DFT results

| crystal | symmetry | case | theory | remark | result | expt. |
|---|---|---|---|---|---|---|
| ScV3Ir12 | No. 229 | - | r2SCAN | - | mass density 18.31 g cm⁻³; mean nearest-neighbour distance 2.672 Å; unit-cell parameter a 7.687 Å; average distance between V and its 12 nearest neighbours 2.701 Å; average distance between Sc and its 12 nearest neighbours 2.771 Å | - |
| TiIrPdCu | No. 216 | (110)-oriented surface, 8.5 Å thick film | SevenNet-l3i5 (machine-learned potential) | doubtful: the cells may differ in a second way, such as a distortion that only some of them made, so their differences needn't come from the stated change | surface energy σ 1.27 J m⁻² | - |
| Sn2ZrF8 | No. 12 | sheet, layer number N = 1 | HISS | - | calculated lowest direct band-gap energy E_dir 6.339 eV | - |
| ceria | - | (111) film, thickness ≈ 9 Å, Se substituted for the outermost O | HSE06 | - | calculated band-gap energy 1.21 eV | - |
| TiVZn4 | P4/mmm | (110) surface, 7.7 Å film | PBEsol | - | surface energy σ 1.71 J m⁻² | - |
| K2SrSnBr6 | R3 | Te substituting for Br (site 2 of 2), 8.33% Te | HSE06 | - | calculated widest band gap in the vicinity of the Fermi level 2.587 eV; calculated HOMO-LUMO gap 1.036 eV; total spin moment m_s of the cell 1 μ_B; largest single-site spin moment (m_max) 0.322 μ_B | - |
| MgY2Au | P4/mmm | (110) surface, 7.8 Å film | HSE06 | doubtful: it includes the strain energy of another functional's geometry | surface energy σ 1.07 J m⁻² | - |
| Sc4AlN3 | No. 194 | silicon-for-aluminum substitution, 16.7% Si-doped | LDA | - | electronic DOS in a window of about ±0.4 eV centered on the Fermi energy 0.268 states/eV per atom | - |
| CsTlZn2Sb2 | P-3m1 | - | LDA | - | hole eff. mass (directional harmonic avg.) 0.327 m_0 | - |
| Cu3Ta2O8 | No. 2 | - | SevenNet-0 (machine-learned potential) | not the ground state | volume 12.2 Å³/atom | - |
| aluminum sulfide | No. 12 | (100)-oriented surface, 14.9 Å thick film | HSE06 | - | calculated lowest direct band-gap energy E_dir 2.789 eV | bulk Al2S3 (P61): band gap = 4.1 eV |
| Ba2Sr2Ca3 | No. 166 | lanthanum-for-calcium substitution (next to 3 Ba, 1 Ca and 4 Sr), substitution level 1/12 | HSE06 | - | electronic DOS in a window of about ±0.4 eV centered on the Fermi energy 1.206 states/eV per atom | - |
| Mg2IrCuO6 | No. 146 | nickel-for-copper substitution, substitution level 1/4 | HSE06 | doubtful: the cells may be in different spin or electronic states, so their differences needn't come from the stated change | substitutional energy -7.79 eV | - |
| Y4SiAs2Se | No. 119 | antimony-for-selenium substitution, substitution level 1/8 | r²SCAN-L | - | electronic DOS in a window of about ±0.4 eV centered on the Fermi energy 0.232 states/eV per atom | - |
| BaV2F6 | No. 162 | (11-20)-oriented surface, 11.0 Å thick film | PBEsol+DMFT | not the ground state | calculated band-gap energy 4.01 eV | - |
| BeZnS2 | - | (010) film, ~12 Å thick ({10-10} of the parent hexagonal lattice), outermost S replaced by Te | HSE06 | - | calculated band-gap energy 2.20 eV | - |